Task: estimate the HISS result for an N dangling bond (backed by two Si and one Ga) with S in place of the N near the interface of Si3N4 on the polar faces of GaN (1.4 Å into the amorphous Si3N4 from interface 1, the Ga face, (0001), of GaN against Si3N4) (remark: one site in one model; not checked against measurements).
Answer: passivation reaction energy (negative if exothermic) exchanging atoms with orthorhombic S8 and N2 molecules (Fermi level at mid-gap of GaN) -1.16 eV

Task: estimate the HSE result for an S-substituted N dangling bond (two Si neighbours) near the Si3N4/Si(001) interface (distance from interface 2 into the amorphous Si3N4: 4.1 Å) (remark: one site in one model; not checked against measurements).
Answer: passivation reaction energy (negative if exothermic) exchanging atoms with orthorhombic S8 and N2 molecules (Fermi level at mid-gap of Si) 0.35 eV